Calculated properties

1. LaOCl (001) on top of Ba3TiS5 (001): r2SCAN+rVV10 work of separation 0.682 J/m^2, shortest nearest-neighbour distance across the interface 2.83 Å, interfacial dipole energy -0.184 eV